{"compound": "cubic Pt6In2B (platinum indium boride)", "space_group": "#225", "method": "r²SCAN", "interband ε2 at 3 eV": 10, "interband ε2 at 5 eV": 6.7}